First-principles data

Within r2SCAN, ScCo2Pt (space group I4/mmm) is found to have a magnetization M of 0.85 μ_B/atom. Within r2SCAN+rVV10, Co3AsP (space group P4/nmm) (remark: the magnetic order is undecided) is found to have a magnetization M of 0.00 μ_B/atom. Within r2SCAN, BaPdAl2O5 (space group Pc) is found to have a magnetization M of 0.00 μ_B/atom. AsTeO4Br (space group Pnma) was studied in r2SCAN+rVV10, where its magnetization M equals 0.00 μ_B/atom.